TiWO4 (space group C2/m)
functional: PBEsol+DMFT
highest long-lived on-site d-electron moment in the paramagnetic (PM) phase: 0.044 Bohr magnetons
max. instantaneous d moment: 1.204 Bohr magnetons
QP mass enhancement: 1.032

Ruddlesden-Popper Sr2SnO4 (space group I4/mmm), [110] axis strained uniaxially by -1%
functional: rigid-ion Morse (force field)
average volume per atom: 15.0 A^3/atom

BaAu2Si (space group R3m)
functional: r2SCAN+rVV10
heat of formation: -0.41 eV per atom

Sr2Pt3AuGa4 (space group P-4m2), +2% biaxial strain in the (001) plane
functional: optB86b-vdW
mean density of states in a window of roughly ±0.2 eV centred on EF: 0.483 states/eV per atom